DFT results

cubic ruthenium aluminide (RuAl) (Pm-3m), Ag incorporated on the Ru sublattice | r²SCAN (remark: not checked against measurements) | formation energy relative to the most stable Ag site in the extreme Ru-rich limit, where a native defect has zero formation energy: 0.00 eV | formation energy relative to the most stable Ag site in the extreme Al-rich limit, where a native defect has zero formation energy: 0.00 eV | formation energy relative to the most stable Ag site, at the midpoint of the chemical potential range: 0.00 eV
cubic nickel monoaluminide (NiAl) (Pm-3m), Ag incorporated on the Al sublattice | RPBE (remark: not checked against measurements) | formation energy relative to the most stable Ag site in the extreme Ni-rich limit, where a native defect has zero formation energy: 0.00 eV | formation energy relative to the most stable Ag site in the extreme Al-rich limit, where a native defect has zero formation energy: 0.79 eV | formation energy relative to the most stable Ag site, at the midpoint of the chemical potential range: 0.00 eV